{"compound": "SrTa₂S₆", "space_group": "P-31m", "method": "optB86b-vdW", "average volume per atom [Å³/atom]": 24.4}